Computed values

B2Fe2Lu (space group I4/mmm, #139) by r²SCAN → modulus of rigidity 101 GPa, Young's modulus E 258 GPa, Poisson's ratio σ 0.28, volumetric mass density 9.30 g cm⁻³, bulk modulus 194 GPa, universal anisotropy factor A_U 4.4
NaBaIrH6 (space group F-43m) by r²SCAN → modulus of rigidity 15.5 GPa, Young's modulus E 40.8 GPa, Poisson's ratio σ 0.31, volumetric mass density 5.04 g cm⁻³, bulk modulus 36.4 GPa, universal anisotropy factor A_U 0.29
FeTa4W3 (space group Pmmm, #47) by r²SCAN → modulus of rigidity 99.2 GPa, Young's modulus E 262 GPa, Poisson's ratio σ 0.32, volumetric mass density 17 g cm⁻³, bulk modulus 241 GPa, universal anisotropy factor A_U 0.10
AsLaOZr (space group P4/nmm, #129) by r²SCAN → modulus of rigidity 36.7 GPa, Young's modulus E 95.5 GPa, Poisson's ratio σ 0.30, volumetric mass density 6.28 g cm⁻³, bulk modulus 78.4 GPa, universal anisotropy factor A_U 0.21
Bi2GeZr6 (space group P-62m, #189) by r²SCAN → modulus of rigidity 55.1 GPa, Young's modulus E 142 GPa, Poisson's ratio σ 0.29, volumetric mass density 8.44 g cm⁻³, bulk modulus 112 GPa, universal anisotropy factor A_U 0.08
AuCa3In2 (space group P4/mmm, #123) by r²SCAN → modulus of rigidity 21.7 GPa, Young's modulus E 55.8 GPa, Poisson's ratio σ 0.28, volumetric mass density 5.69 g cm⁻³, bulk modulus 43.0 GPa, universal anisotropy factor A_U 2.1
Ti2V3C4 (space group C2/m) by r²SCAN → modulus of rigidity 159 GPa, Young's modulus E 389 GPa, Poisson's ratio σ 0.22, volumetric mass density 5.33 g cm⁻³, bulk modulus 235 GPa, universal anisotropy factor A_U 0.14
Ba2LaCu2VO8 (space group P4/mmm) by r²SCAN → modulus of rigidity 76.0 GPa, Young's modulus E 192 GPa, Poisson's ratio σ 0.26, volumetric mass density 6.61 g cm⁻³, bulk modulus 131 GPa, universal anisotropy factor A_U 0.32